Computed values

crystal	space group	functional	result
Ti2RuGe2	P4/mbm	DFT-r2SCAN	average net Bader charge per Ti atom 1.36 e; average net Bader charge per Ru atom -0.88 e; average net Bader charge per Ge atom -0.92 e
Hf3RuGa3	Cmcm	DFT-r2SCAN	average net Bader charge per Hf atom 1.40 e; average net Bader charge per Ru atom -1.30 e; average net Bader charge per Ga atom -0.97 e
C8H12F6N3P	P-1	r2SCAN+rVV10	average net Bader charge per C atom 0.46 e; average net Bader charge per H atom 0.11 e; average net Bader charge per P atom 3.99 e; average net Bader charge per N atom -1.33 e; average net Bader charge per F atom -0.83 e
Ba5SrCa2	Pmc21	DFT-r2SCAN	average net Bader charge per Ba atom 0.26 e; average net Bader charge per Sr atom -0.06 e; average net Bader charge per Ca atom -0.62 e
ScNi15Zn4	P4/mmm	DFT-r2SCAN	average net Bader charge per Sc atom 1.49 e; average net Bader charge per Ni atom -0.18 e; average net Bader charge per Zn atom 0.31 e
Ba2LaBiO6	I4/m	DFT-r2SCAN	average net Bader charge per Ba atom 1.59 e; average net Bader charge per La atom 2.10 e; average net Bader charge per Bi atom 2.57 e; average net Bader charge per O atom -1.31 e
Gd3InS6	Pnnm	DFT-r2SCAN	average net Bader charge per Gd atom 1.94 e; average net Bader charge per In atom 1.44 e; average net Bader charge per S atom -1.21 e
Sc3CuAu2In3	P-62m	DFT-r2SCAN	average net Bader charge per Sc atom 1.59 e; average net Bader charge per Cu atom -0.81 e; average net Bader charge per Au atom -1.76 e; average net Bader charge per In atom -0.15 e
Mg6IrBi2	P-62m	DFT-r2SCAN	average net Bader charge per Mg atom 1.50 e; average net Bader charge per Ir atom -4.57 e; average net Bader charge per Bi atom -2.21 e
Ba4CaSe5	R-3m	r2SCAN+rVV10	average net Bader charge per Ba atom 1.43 e; average net Bader charge per Ca atom 1.53 e; average net Bader charge per Se atom -1.45 e
Cd(H2PO2)2 (cadmium hypophosphite)	C2/c	r2SCAN+rVV10	average net Bader charge per Cd atom 1.47 e; average net Bader charge per H atom -0.57 e; average net Bader charge per P atom 3.43 e; average net Bader charge per O atom -1.51 e
YSc2HfN4	P2/m	DFT-r2SCAN	average net Bader charge per Y atom 1.88 e; average net Bader charge per Sc atom 1.83 e; average net Bader charge per Hf atom 2.22 e; average net Bader charge per N atom -1.94 e
CuMn2Br6	Ibam	r2SCAN+U+rVV10	average net Bader charge per Cu atom 0.79 e; average net Bader charge per Mn atom 1.31 e; average net Bader charge per Br atom -0.57 e
Ac2MnSnO6	C2/m	r2SCAN+U	average net Bader charge per Mn atom 1.53 e; average net Bader charge per Ac atom 2.28 e; average net Bader charge per Sn atom 2.50 e; average net Bader charge per O atom -1.43 e
Mg6Ir3Zn	C2/m	DFT-r2SCAN	average net Bader charge per Mg atom 1.55 e; average net Bader charge per Ir atom -2.79 e; average net Bader charge per Zn atom -0.91 e
Mg4ZrN4	P-1	DFT-r2SCAN	average net Bader charge per Mg atom 1.69 e; average net Bader charge per Zr atom 2.17 e; average net Bader charge per N atom -2.23 e